Calculated properties

[RPBE//r2SCAN+rVV10] fluorinated m-ZrO₂(-111), F areal density 18.0 × 10¹⁴ cm⁻², reaction Zr* + 4 F* + 3 Zn(C2H5)2(g) → Zr vacancy + ZrF(C2H5)3(g) + 3 ZnF(C2H5)(g) at a top Zr atom (originally bonded to 6 F; already out on the surface, 6.4 Å from its lattice site), for a reconstructed variant of the surface, lateral cell area 1.33 nm² (remark: r2SCAN+rVV10 missed its lab check on which materials etch; the last uptake includes an O atom's return to its site; the surface has many rebuilt forms, and lower ones may exist; the surface is metastable, as it has a lower form): energy change of the overall reaction per etched atom = 4.73 eV
[optB88-vdW//rev-vdW-DF2] elementary step SiClOC(CH₃)(CHC(CH₃)(O))* → SiOC(CH₃)(CHC(CH₃)(O))* + Cl* over the Co/Si-terminated CoSi₂(110) slab (remark: not checked against measurements): ΔE_r (each adsorbed species calculated separately) = 0.63 eV
[r2SCAN on r2SCAN+rVV10 geometries] a free-standing (-111) film of 6 cation layers cut from monoclinic (P21/c) ZrO2, bare, doped with 1 La for Zr and 1 F for O per 44 Å² cell, dopants in the outermost cation layer (remark: not checked against measurements): solution energy of La taking up hexagonal La₂O₃ and HF and giving off monoclinic ZrO₂ and H₂O = -2.321 eV per La, change in vacuum-level offset upon doping (face nearer the dopants minus far face) = -0.77 eV
[binary-encounter-Bethe (BEB) theory on G0W0 levels//ωB97X-D3(BJ)] gaseous BOBr, name: bromooxoboron (remark: not checked against measurements): electron kinetic energy at the ionisation cross-section peak (E_peak) = 78 eV
[DD-PBE0 on HSE06 geometries] cubic Y2O3 in Ia-3, Ge on Y's site next to Si on Y's site, charge +1, spin 1/2, on the Y site with 6 O at a mean 2.28 Å and the Y site with 6 O at a mean 2.28 Å, about C1 symmetry, nucleus: Si with 4 O at 1.66 to 1.69 Å, part of the defect, 3.97 Å from the atom with the most spin (remark: this charge is never the stable one; the isotropic part lacks core polarization): Fermi-contact hyperfine coupling a for silicon-29 = -0.84 MHz, axial spin-dipolar term b of the ²⁹Si A-tensor (A∥ = a_iso + 2b) = 0.20 MHz
[rev-vdW-DF2] dissociation of adsorbed CH₃CH(CH₃)OH into adsorbed CH₃CH(CH₃)O and H on CH₂CHCHCH₂-precovered Ru(0001) (2.0 CH₂CHCHCH₂ per nm²), cell cross-section 1.02 nm^2: length of the breaking O-H bond in the transition state = 1.42 Å, imaginary frequency of the transition state (magnitude, rigid slab) = 1100 1/cm, Bader charge on the adsorbate in the transition state (net) = -0.40 e, zero-point vibrational energy correction to the forward reaction barrier = -0.23 eV
[PBEsol on HSE06 geometries] baddeleyite-type HfO₂, Pd_Hf center, charge -1, spin 1/2, about C1 symmetry, nucleus: Hf with 7 O at 1.99 to 2.30 Å, 3.92 Å from the atom with the most spin (remark: hardly checked against measurements for such a metal; the isotropic part lacks core polarization): A_iso(¹⁷⁷Hf) = 9.77 MHz, ¹⁷⁷Hf anisotropic hyperfine parameter b (A∥ = a + 2b) = 1.29 MHz
[LAK on r2SCAN geometries] amorphous mixed oxide of indium, gallium and zinc in the atomic proportions 3:2:1, O atom (bonded to 1 In and 2 Ga; 3.20 Å from the defect) at an O vacancy (charge +2; the missing O was bonded to 1 In and 2 Ga; nearest metals In at 1.9 Å, Ga at 2.2 Å, Ga at 2.7 Å, Ga at 3.4 Å and Ga at 3.5 Å) (remark: such values missed their lab check; a learned potential made the glass; includes a lasting rearrangement of the glass): electric quadrupole coupling constant C_Q of the O-17 nucleus = 4.83 MHz
[r2SCAN+rVV10//rev-vdW-DF2] solid Ga(hfac)3, molecular crystal, space group P21/c, 4 formula units per primitive cell, hypothetical packing copied from the Cr analogue (remark: the same calculation in rev-vdW-DF2 missed its lab check on differences between like compounds; melting and decomposition are ignored; a very soft mode may overstate the entropy and pressure): decadic logarithm of the saturation pressure p_sat in Pa at 100 °C = 0.2
[r2SCAN on r2SCAN+rVV10 geometries] β-Si₃N₄(0001) slab terminated by 6.0 OH and 6.0 NH per square nanometer of surface, intact adsorbed MoF6, 0.67 nm⁻² coverage (remark: the surface is metastable, as it has a lower form; a bond of the surface opens): adsorbate-induced vacuum level shift relative to the adsorbate-free surface = 0.45 eV
[PBEsol on r2SCAN geometries] cubic TaC in Fm-3m, cubic, Sn_C center (remark: not checked against measurements): defect formation energy of dissolved Sn, carbon chemical potential from diamond, Sn from its bulk = 8.35 eV
[HSE06 ΔSCF on r2SCAN geometries] h-BN, (Al_B–C_N) defect complex, at the measured lattice, charge +1, atom: Al with 3 N at 1.78 to 1.98 Å and 1 C at 1.91 Å, part of the defect (remark: such values missed their lab check, which had only other elements): Al 2p core-level shift with respect to Al_B in the 0 charge state = 1.50 eV
[PBEsol ΔSCF on r2SCAN geometries] m-HfO₂(010) with TiN(001) top and bottom electrodes, added F atom (bonded to 5 Ti at 2.27 to 2.34 Å; in the electrode's outer plane) at F on N's site (in the electrode's outer plane) in a stack (remark: atoms' shifts narrowly missed their lab check; one small model of the interface; the stack has a lower, rebuilt form; the oxide's binding energies are probably too high): F 1s core-electron binding energy (CEBE) from the Fermi level, with one-line calibration to experiment = 685.96 eV
[PBEsol on HSE06 geometries] Si₃N₄/Al₀.₂₅Ga₀.₇₅N (polar faces), interstitial H (charge +1; 3.9 Å into the Al0.25Ga0.75N from the interface at the metal face (0001) of Al0.25Ga0.75N; nearest its centre are H at 0.0 Å, N at 1.0 Å and Ga at 2.0 Å) in a stack (remark: atoms' shifts narrowly missed their lab check; one small model of the interface): initial-state contribution to the defect-induced N 1s binding-energy shift of an atom 2.7 Å from the defect's center = 0.42 eV, initial-state contribution to the defect-induced N 1s binding-energy shift of an atom 2.8 Å from the defect's center = 0.72 eV, initial-state contribution to the defect-induced Ga 2p binding-energy shift of an atom 3.0 Å from the defect's center = 0.42 eV, initial-state contribution to the defect-induced N 1s binding-energy shift of an atom 3.1 Å from the defect's center = 0.38 eV, initial-state contribution to the defect-induced N 1s binding-energy shift of an atom 3.2 Å from the defect's center = 0.71 eV, initial-state contribution to the defect-induced Ga 2p binding-energy shift of an atom 3.2 Å from the defect's center = 0.41 eV
[DFT-r2SCAN] amorphous mixed oxide of indium, gallium and zinc in the atomic proportions 10:1:1, In atom (bonded to 5 O; 3.77 Å from the defect) at an O vacancy holding one H (charge -1; as H on metal; the missing O was bonded to 3 In; nearest metals In at 1.8 Å, In at 2.2 Å, In at 2.2 Å, In at 2.9 Å and In at 3.6 Å) (remark: such values missed their lab check, which had only other elements; a learned potential made the glass; it may ionize in a larger cell; metals trap two of the electrons, and in HSE06 such forms are almost never as stable as charge +1): ¹¹⁵In C_Q = -136 MHz, EFG asymmetry parameter η = 0.69
[HSE06 on r2SCAN geometries] amorphous Ga2O3, O atom (bonded to 2 Ga; 3.05 Å from the defect) at an O vacancy holding one H (charge -1; as H on metal; the missing O was bonded to 3 Ga; nearest metals Ga at 1.6 Å, Ga at 1.9 Å, Ga at 2.1 Å, Ga at 3.2 Å and Ga at 3.4 Å) (remark: such values missed their lab check; a learned potential made the glass; metals trap two of the electrons): electric quadrupole coupling constant C_Q of the O-17 nucleus = -6.34 MHz